Computed values

[PBE+D3(BJ)] Al5P2As2Sb [R3m]: electron effective mass = 0.33 m0
[MACE-MPA-0 (machine-learned potential)] rhombohedral Ni4GeSi3 [R3], -1.5% equibiaxial strain in (0001): total energy per atom referenced to zero strain = 3.943 meV per atom, half-trace of the in-plane stress tensor (compression negative) = -3.686 GPa
[PBE] hexagonal Ga2CaP2 [P6_3/mmc], at 1 GPa: calculated band-gap energy = 0.18 eV
[BLYP] L10 PtPd: lowest q = 0 optical phonon frequency ν_opt (minus sign if imaginary) = 118.7 cm⁻¹